First-principles data

formula  theory  relative energy (fluorite-type polymorph taken as zero) [meV atom⁻¹]
ferroelectric orthorhombic zirconia  GGA-PBE  -46.74
anatase hafnium oxide  MS2  -25.50